crystal & space group & system & method & remark & result \\
\hline
HfPt$_2$S$_3$Se$_3$ & No. 156 & neutral S antisite on the Pt site (next to 6 S), pure-element reservoirs, 36-atom supercell & PET-MAD-S 1.6 (machine-learned potential) & doubtful: it includes the strain energy of another functional's geometry & defect formation enthalpy ΔH$_f$ 3.2 eV \\
(010) SrH$_2$PbO$_2$Br$_2$ surface & No. 8 & 10.1 Å thick film & PBEsol & - & surface energy σ 0.4 J/m² \\
L12 PtNi$_3$ & - & substitutional Si on the Pt site, 1 of 8 replaced & PBEsol+DMFT & - & largest local d moment surviving at long times in the paramagnet 0.309 μB; maximum short-time (τ = 0) d-shell moment 1.056 μB \\
Hf$_3$S$_5$Te & No. 156 & substitutional Se on the Te site, 1 of 4 replaced & OFR2 & doubtful: it includes the strain energy of another functional's geometry & substitutional energy -0.9 eV \\
Cu$_2$CdGeS$_2$Te$_2$ & No. 42 & neutral Cd antisite on the Cu site, supercell size: 32 atoms & r2SCAN & - & avg. 1NN radial relaxation around the defect (+ outward, − inward) 0.215 Å; maximum displacement of a host atom from its unrelaxed position 0.277 Å \\
CeCoGe$_3$ & No. 107 & substitutional Zr on the Ce site, 1 of 5 replaced & r2SCAN+SOC & - & substitutional energy 1.8 eV \\
(110) IrCo$_2$Ga surface & No. 216 & 8.2 Å thick film & PBEsol & - & net magnetization 0.9 μ_B/atom \\
(100) V$_8$Cr surface & No. 139 & 13.3 Å thick film & LDA & - & density of electronic states g(E) within roughly 0.2 eV on either side of the Fermi level 1.296 states/eV per atom \\